First-principles data

monoclinic NiLi2CuO4 [P2/m] was studied in DFT-r2SCAN, where its ⟨d⟩ from the Li site to its 2 NNs equals 2.121 Å.
Within DFT-r2SCAN, LiNiO2 [C2/c] is found to have a ⟨d⟩ from the Li site to its 2 NNs of 1.971 Å.
Within rev-vdW-DF2, monoclinic Li2N2C2SO [Pm] is found to have a ⟨d⟩ from the Li site to its 2 NNs of 2.028 Å.